PBEsol run on Na3 S4 Ta1 (I-42m) finished: lowest zone-center optical phonon frequency (negative if imaginary) = 52.72 1/cm